Simulation summary

HSE06+D3 predicts that NdYSeS2 (Pnma) (remark: 4f levels left out) has a calculated smallest direct gap of 1.15 eV and a calculated electronic band gap E_g with SOC included of 1.09 eV.